First-principles data

bare hex-La2O3(0001), ordered monolayer of the carboxylic acid C11H5F17O2 (R-COOH → RCOO* + H*, R = 1H,1H,2H,2H-perfluorodecyl, H* on a surface anion) by r2SCAN+rVV10 on rev-vdW-DF2 geometries (remark: not checked against measurements; a small difference, which magnifies errors; at one density or more, includes a rearrangement of the surface) -> ΔE_rxn per additional molecule for a coverage change from 2.49 to 2.99 nm⁻² (exothermic if negative) -2.6 eV, ΔE_rxn per additional molecule for a coverage change from 2.99 to 3.74 nm⁻² (exothermic if negative) -3.5 eV
interstitial O near the Si(111)/SiO2 interface, depth 0.6 Å in Si (interface 1), bonded to 2 Si in charge state 0 and to 2 Si in charge state -2 by DFT-HSE06 (remark: one site in one model; one charge is only metastable; its rebonding leaves an atom further out short of a bond; its depth differs with its charge; this method missed its lab check; includes rebonding) -> configuration-coordinate difference ΔQ between the -1 and -2 charge states 17.5 amu^½ Å